Computed values

CaPm31N31S (I4mm) by r²SCAN -> cell volume per atom 16.8 A^3/atom
Nb₈Si₁₁As₅ (P4mm) by r²SCAN -> cell volume per atom 15.9 A^3/atom
AgTi12B6O6N6 (P-62m) by r²SCAN -> net magnetization 0.00 μ_B/atom
BaPdS₂ (Cmcm), point defect V_S× by r²SCAN -> vacancy-induced Δμ_tot 0.00 μB
Sr₆Ga₂O₈(NH₂)F (C2) by r²SCAN -> crystal density 5.06 g/cm3, energy above the convex hull of competing phases 44 meV atom⁻¹, energy of cohesion 4.95 eV atom⁻¹
MgZn3TeS3 (R3m) by r2SCANh -> theoretical electronic band gap 1.50 eV
CaY₂ZrTe₆ (C2/m) by r2SCAN+rVV10 -> net magnetization 0.00 μ_B/atom
CsScTe₂ (C2/c) by r²SCAN -> cell volume per atom 46.4 A^3/atom
Mn₂FeN₃ (101̄0) (P3̄m1) by r²SCAN -> specific surface energy 1.07 J/m²
NiRh₃Si₄ (R3), dilute As impurity by r²SCAN -> dissolution energy of arsenic 1.37 eV, E_sol(As) at the solubility limit 1.57 eV, As-induced volume change per dopant atom 4.5 Å3, heat of solution at saturation minus that from the element 0.20 eV
NaSc₂ZrO₂N₂ (R3̄m), no spin by r²SCAN -> bulk modulus 155 GPa
MgInAsTe (P3m1), temperature: 300, doping: 19 by scattering in proportion to the density of states in r2SCAN with spin-orbit coupling -> n-type Seebeck coefficient S (10¹⁹ cm⁻³, 300 K, DOS-proportional scattering) -21 μV K⁻¹, thermoelectric power for 10¹⁹ holes/cm³ at 300 K in the DOS scattering model 134 μV K⁻¹